Simulation summary

1. Si: the Si(001) surface with 2 N and 2 H added, structure 6a4e05: r2SCAN net change in energy since the start -0.53 eV
2. HfO2: polar orthorhombic HfO2 with 1 C and 3 Si added, and 3 Hf removed, structure d668aa: PBEsol net change in energy since the start -0.01 eV
3. MoS2: monolayer MoS2 with 1 C added and 2 S removed, structure 62d5f8: PBEsol net change in energy since the start -1.07 eV
4. InP: the InP(110) surface with 2 O, 1 Si and 2 H added, structure c3f588: PBEsol net change in energy since the start -3.61 eV
5. SiC: 4H-SiC with 3 C removed, structure 5b2ef3: PBEsol net change in energy since the start 0.99 eV
6. SiO2: α-quartz with 1 N and 1 O added, structure dcced2: PBEsol net change in energy since the start -4.13 eV
7. Al2O3: the α-Al2O3(0001) surface with 1 Cl, 1 F and 2 H added, and 1 O removed, structure 3ebed5: PBEsol net change in energy since the start -0.05 eV